BaSr2F6 (I4/mmm) was studied in DFT-HSE06, where its calculated energy band gap equals 8.66 eV.

Within DFT-HSE06, rhombohedral ReLi8O6 (R-3) is found to have a calculated energy band gap of 3.18 eV.

Within DFT-HSE06, orthorhombic HfScAgS4 (Imma) is found to have a calculated energy band gap of 1.56 eV.

Within r²SCAN+rVV10, monoclinic Li2Rb2P2S6 (C2/m) is found to have a calculated energy band gap of 2.77 eV.